DFT results

crystal & symmetry & functional & remark & result \\
\hline
potassium sodium platinum hydride KNa₃Pt₂H₄ & P-4m2, no. 115 & r²SCAN & doubtful & hole mass (harmonic mean over directions) 6.344 m_e \\
barium niobium oxide Ba₂Nb₂O₇ & C2/m, no. 12 & AM05 & - & hole mass (harmonic mean over directions) 2.712 m_e \\
Sc₂Ge₂S₇ & C2/m, no. 12 & PBEsol & - & hole mass (harmonic mean over directions) 0.447 m_e; shear modulus (Hill average) 24.29 GPa; Young's modulus (Hill average) 63.37 GPa; Poisson's ratio (Hill average) 0.304; longitudinal speed of sound in a polycrystal 5.309 km/s \\
gold indium aluminum selenide AuIn₄AlSe₈ & P-42m, no. 111 & MGGAC & doubtful & hole mass (harmonic mean over directions) 1.097 m_e \\